We ran DFT-r2SCAN on germanium on the boron sublattice at the B-core 30° Shockley partial dislocation in cubic BAs (F$\bar{4}$3m) (Burgers vector 1/6⟨112⟩, line along ⟨110⟩, glide plane (111), core structure: glide set, with its core atoms paired along the line, one defect per 13.5 Å of line) (remark: this method missed its lab check in Si; includes the potential of a charged line, which depends on the cell) and found that its binding energy to the dislocation (positive = attractive) at a Fermi level 0.11 eV above the VBM is 0.98 eV and its binding energy to the dislocation (positive = attractive) at a Fermi level 0.7 eV above the VBM is 0.98 eV.

When nitrogen on the carbon sublattice at the C-core 90° Shockley partial dislocation in cubic SiC (F$\bar{4}$3m) (Burgers vector 1/6⟨112⟩, line along ⟨110⟩, glide plane (111), core structure: glide set, with the double-period reconstruction, one defect per 12.3 Å of line) is calculated with HSE06 on r2SCAN geometries (remark: the same calculation in r2SCAN missed its lab check in Si), the defect–dislocation binding energy for q = +1, positive for attraction is 0.48 eV.

We ran HSE06 on r2SCAN geometries on interstitial H at the Frank partial of vacancy type in cubic Si (Fd$\bar{3}$m) (Burgers vector 1/3⟨111⟩, line along ⟨110⟩, fault plane (111), core structure: 5/7 ring, with every atom fourfold, one defect per 15.4 Å of line) (remark: the same calculation in r2SCAN missed its lab check) and found that its binding energy to the dislocation (positive = attractive) at a Fermi level 0.17 eV above the VBM is 0.70 eV and its binding energy to the dislocation (positive = attractive) at a Fermi level 0.92 eV above the VBM is 1.08 eV.

We ran DFT-r2SCAN on substitutional B on the Al site at the As-core 90° Shockley partial in cubic AlAs (F$\bar{4}$3m) (Burgers vector 1/6⟨112⟩, line along ⟨110⟩, glide plane (111), core structure: glide set, with the double-period reconstruction, one defect per 16.1 Å of line) (remark: this method missed its lab check in Si) and found that its binding energy to the dislocation (positive = attractive) at a Fermi level 0.78 eV above the VBM is 0.46 eV and its binding energy to the dislocation (positive = attractive) at a Fermi level 1.18 eV above the VBM is 0.97 eV.

When S on P's site at the In core of the perfect 60° dislocation in cubic InP (F$\bar{4}$3m) (Burgers vector 1/2⟨110⟩, line along ⟨110⟩, glide plane (111), core structure: glide set, with a 5/7 ring and a single period, one defect per 16.7 Å of line) is calculated with HSE06 on r2SCAN geometries (remark: the same calculation in r2SCAN missed its lab check in Si; includes the potential of a charged line, which depends on the cell), the binding energy to the dislocation (positive = attractive) at a Fermi level 0.24 eV above the VBM is 0.18 eV and the binding energy to the dislocation (positive = attractive) at a Fermi level 1.2 eV above the VBM is 0.28 eV.

We ran DFT-r2SCAN on aluminum on the gallium sublattice at the Ga-core 30° Shockley partial dislocation in cubic GaAs (F$\bar{4}$3m) (Burgers vector 1/6⟨112⟩, line along ⟨110⟩, glide plane (111), core structure: glide set, with its core atoms paired along the line, one defect per 16.0 Å of line) (remark: this method missed its lab check in Si) and found that its binding energy to the dislocation (positive = attractive) at a Fermi level 0.18 eV above the VBM is 0.05 eV and its binding energy to the dislocation (positive = attractive) at a Fermi level 0.88 eV above the VBM is 0.04 eV.

When interstitial H at the core of the 30° Shockley partial dislocation with Al core atoms in cubic AlSb (F$\bar{4}$3m) (Burgers vector 1/6⟨112⟩, line along ⟨110⟩, glide plane (111), core structure: glide set, with its core atoms paired along the line, one defect per 17.5 Å of line) is calculated with HSE06 on r2SCAN geometries (remark: the same calculation in r2SCAN missed its lab check in Si; includes the potential of a charged line, which depends on the cell), the segregation energy from the bulk (charge state -1) to the dislocation core (charge state +1), Fermi level at mid-gap, sign chosen so that positive means attraction is 1.34 eV, the defect–dislocation binding energy for q = +1, positive for attraction is 1.76 eV and the defect–dislocation binding energy for q = -1, positive for attraction is 0.13 eV.

We ran DFT-r2SCAN on substitutional Cd on the Ga site at a pure-edge threading dislocation (b = a) in hexagonal GaN (P6$_{3}$mc) (Burgers vector 1/3⟨11-20⟩, line along [0001], glide plane (1-100), core structure: 5/7 ring, one defect per 10.4 Å of line) (remark: this method missed its lab check in Si) and found that its binding energy to the dislocation, positive if they attract, Fermi level 51% of the way up the gap, charge 0 at the core and -1 in the bulk is 1.47 eV, its defect–dislocation binding energy for q = 0, positive for attraction is 2.47 eV and its defect–dislocation binding energy for q = -1, positive for attraction is 1.40 eV.

When Zn_Ga substitutional defect in the Ga core of a pure-edge Lomer dislocation in cubic GaP (F$\bar{4}$3m) (Burgers vector 1/2⟨110⟩, line along ⟨110⟩, glide plane (001), core structure: 5/7 ring, one defect per 15.4 Å of line) is calculated with HSE06 on r2SCAN geometries (remark: the same calculation in r2SCAN missed its lab check in Si; may be much too strong, as the cell's other dislocations add to the shear; includes the potential of a charged line, which depends on the cell; the crystal between the cell's cores is strongly sheared), the binding energy to the dislocation (positive = attractive) at a Fermi level 0.5 eV above the VBM is 0.61 eV and the binding energy to the dislocation (positive = attractive) at a Fermi level 1.59 eV above the VBM is 0.07 eV.